Formula, Symmetry, Functional, Largest Pockels coefficient [pm/V], Largest n3r [pm/V], Largest n3r over the permittivity along the field [pm/V]
Cu2MgSiSeS3, Cm, DFT-r2SCAN, 0.89, 14.7, 1.72